{"compound": "Zr₃Pd₅", "space_group": "No. 123", "system": "neutral Zr-on-Pd antisite (site 2 of 3), 32-atom supercell, Zr-rich conditions", "method": "DFT (LDA)", "remark": "doubtful: it includes the strain energy of another functional's geometry", "defect formation energy [eV]": 0.6}
{"compound": "Ti₂TaMo₂", "space_group": "No. 166", "system": "neutral Mo-on-Ta antisite, 35 atoms per supercell, pure elements as reference", "method": "r2SCAN+rVV10", "defect formation energy [eV]": 0.2}
{"compound": "Nb₂Zn₃Ga", "space_group": "No. 166", "system": "neutral Ga-on-Nb antisite, 24 atoms per supercell, pure elements as reference", "method": "DFT-HSE06", "remark": "doubtful: it includes the strain energy of another functional's geometry", "defect formation energy [eV]": 2.0}
{"compound": "BeZnSe₂", "space_group": "No. 115", "system": "neutral Zn-site vacancy, 32 atoms per supercell, pure elements as reference", "method": "DFT-r2SCAN", "defect formation energy [eV]": 3.6}
{"compound": "ordered Sn₀.₅Ge₀.₅", "space_group": "No. 8", "system": "neutral Li interstitial, 36-atom supercell, Sn-rich conditions", "method": "r2SCAN+SOC", "remark": "doubtful: it includes the strain energy of another functional's geometry", "defect formation energy [eV]": -0.3}
{"compound": "Ga₈P₃As₃Sb₂", "space_group": "No. 38", "system": "neutral Ga-site vacancy (next to 4 As), 32 atoms per supercell, pure elements as reference", "method": "DFT-HSE06", "remark": "doubtful: it includes the strain energy of another functional's geometry", "defect formation energy [eV]": 4.0}
{"compound": "PbCd₃Se₂Te₂", "space_group": "No. 6", "system": "neutral Te-site vacancy (next to 4 Cd), 32 atoms per supercell, pure elements as reference", "method": "vdW-DF-cx", "remark": "doubtful: it includes the strain energy of another functional's geometry", "defect formation energy [eV]": 3.0}
{"compound": "CaPdO₃", "space_group": "No. 63", "system": "neutral Pd-on-Ca antisite, 30 atoms per supercell, pure elements as reference", "method": "BEEF-vdW", "remark": "doubtful: it includes the strain energy of another functional's geometry", "defect formation energy [eV]": 6.8}
{"compound": "Sr8PtBi5", "space_group": "I-4", "system": "neutral Pt interstitial, 28-atom cell, from the pure elements", "method": "r2SCAN+SOC", "remark": "doubtful: it includes the strain energy of another functional's geometry", "defect formation energy [eV]": 0.0}
{"compound": "K2CdPbO4", "space_group": "P2/m", "system": "neutral Pb-on-Cd antisite, 32-atom cell, from the pure elements", "method": "MS-B86bl", "remark": "doubtful: it includes the strain energy of another functional's geometry", "defect formation energy [eV]": 0.9}
{"compound": "Y₂Ir₃GaSi₄", "space_group": "No. 115", "system": "neutral Ga-on-Ir antisite (5-fold site), 30 atoms per supercell, pure elements as reference", "method": "PET-OMat-S (machine-learned potential)", "defect formation energy [eV]": 1.6}
{"compound": "LaSeCl", "space_group": "No. 62", "system": "neutral La-site vacancy, 24 atoms per supercell, pure elements as reference", "method": "DFT-HSE06", "remark": "doubtful: it includes the strain energy of another functional's geometry", "defect formation energy [eV]": 8.8}
{"compound": "TiVAl₂", "space_group": "No. 139", "system": "neutral Al-site vacancy, 36 atoms per supercell, pure elements as reference", "method": "DFT-r2SCAN", "remark": "doubtful", "defect formation energy [eV]": 3.1}
{"compound": "W₂MoSe₂Te₄", "space_group": "No. 187", "system": "neutral W-on-Te antisite (site 2 of 2), 36 atoms per supercell, pure elements as reference", "method": "PET-OMat-S (machine-learned potential)", "remark": "doubtful: it includes the strain energy of another functional's geometry", "defect formation energy [eV]": 4.4}
{"compound": "BiIn3Sb2Te9", "space_group": "P1", "system": "neutral Bi-on-In antisite (site 1 of 3), 30-atom cell, from the pure elements", "method": "OFR2", "remark": "doubtful: it includes the strain energy of another functional's geometry", "defect formation energy [eV]": 0.3}
{"compound": "SbSBr", "space_group": "No. 62", "system": "neutral S-on-Sb antisite, 24 atoms per supercell, pure elements as reference", "method": "r2SCAN+D3(BJ)", "defect formation energy [eV]": 2.2}
{"compound": "K₂NaAg₃C₆N₆", "space_group": "No. 162", "system": "neutral Na-on-Ag antisite, 36 atoms per supercell, pure elements as reference", "method": "vdW-DF3-opt2", "remark": "doubtful: it includes the strain energy of another functional's geometry", "defect formation energy [eV]": -1.2}
{"compound": "MgLa₂FeO₆", "space_group": "No. 148", "system": "neutral O-site vacancy, 40 atoms per supercell, pure elements as reference", "method": "DFT-PBEsol", "remark": "doubtful", "defect formation energy [eV]": 3.8}
{"compound": "ScZrRh₆", "space_group": "No. 123", "system": "neutral Sc-site vacancy, 32 atoms per supercell, pure elements as reference", "method": "PET-OMat-S (machine-learned potential)", "defect formation energy [eV]": 4.5}
{"compound": "Y₆Ge₃Se₂Te", "space_group": "No. 12", "system": "neutral Se-site vacancy, 36 atoms per supercell, pure elements as reference", "method": "PET-OMAD-S (machine-learned potential)", "defect formation energy [eV]": 4.5}
{"compound": "Y₄C₂Te", "space_group": "No. 11", "system": "neutral Te-site vacancy, 28 atoms per supercell, pure elements as reference", "method": "r2SCAN+D3(BJ)", "defect formation energy [eV]": 4.3}
{"compound": "Y₄PtSe₂S", "space_group": "No. 10", "system": "neutral Pt-site vacancy, 32 atoms per supercell, pure elements as reference", "method": "DFT-PBEsol", "defect formation energy [eV]": 2.3}
{"compound": "TeSe₅", "space_group": "No. 5", "system": "neutral Te-site vacancy, 36-atom supercell, Te-rich conditions", "method": "vdW-DF-cx", "remark": "doubtful: it includes the strain energy of another functional's geometry", "defect formation energy [eV]": 1.1}
{"compound": "Ti4AuGaC2", "space_group": "P-6m2", "system": "neutral Ti vacancy (site 2 of 2), 32-atom cell, from the pure elements", "method": "DFT (LDA)", "remark": "doubtful: it includes the strain energy of another functional's geometry", "defect formation energy [eV]": 4.8}